* Al4PtRu (#166), (11-20)-oriented surface, 8.3-Å-thick slab: GGA-PBEsol average DOS within approximately ±0.2 eV of the Fermi level 0.388 states/eV per atom
* IrPt2, (10-10) film, about 12 Å thick ({211} on the underlying cubic axes): HSE average DOS within approximately ±0.2 eV of the Fermi level 0.931 states/eV per atom
* N4Nb2TiZr (#156), (11-20)-oriented surface, 6.0-Å-thick slab: r²SCAN average DOS within approximately ±0.2 eV of the Fermi level 0.586 states/eV per atom
* CuGe2LaNi (#129), (100)-oriented surface, 8.4-Å-thick slab: r²SCAN+rVV10 average DOS within approximately ±0.2 eV of the Fermi level 0.581 states/eV per atom